Simulation summary

Formula, Space group, Functional, Bulk modulus K [GPa]
SnRbGe2As3, No. 62, r²SCAN, 17
Ti2ScB4C, No. 166, r²SCAN, 232
TiNiBi2O6, No. 146, r2SCAN+U, 112
K3C4S, No. 156, r2SCAN+rVV10, 39